First-principles data

Calculations on vacancy-ordered double perovskite Br$_{6}$Cs$_{2}$Hf with G0W0 from r2SCAN yield a computed E$_{g}$,dir − E$_{g}$ (G0W0, no excitonic effects) of 0.02 eV.